Calculated properties

* Im-3m Mo(110) on C2/c Y2SiO5(11-1): r2SCAN+rVV10 with HSE06 band edges (remark: this method failed a lab check: a barrier's change between two metals on one substrate) n-type SBH 2.04 eV, p-type SBH 4.52 eV
* Lu on top of ZnTe(001): r2SCAN with HSE06 band edges (remark: this method failed a lab check: a barrier's change between two contacts on one III–V crystal; this method failed a lab check: a barrier's change between two nitrides or other such compounds on Si or Ge) n-type SBH 0.682 eV, p-type SBH 1.28 eV